{"formula": "pristine Pd(111)", "case": "surface Pd atom (bonded to 9 Pd, and to Cl of the adsorbate; level with the adsorbate-free surface's top heavy atom; one of 2 alike) beside intact adsorbed MoO2Cl2, coverage 0.95 per nm²", "xc": "RPBE ΔSCF on r2SCAN+rVV10 geometries", "remark": "its lab check passed, but had no case like this; at best metastable, as a reacted form is lower", "E_B(Pd 3d5/2) (E_F = 0, calibrated to one experimental line) [eV]": 335.17, "ΔE_B(Pd 3d5/2) relative to the substrate line [eV]": 0.08}